crystal	space group	functional	remark	largest atomic moment [μB]	magnetisation [T]	lead of parallel spins over the best other order [meV per magnetic atom]
Ba7MgIr8F48	P1	DFT-r2SCAN	the magnetic order is undecided	0.51	0.10	0.0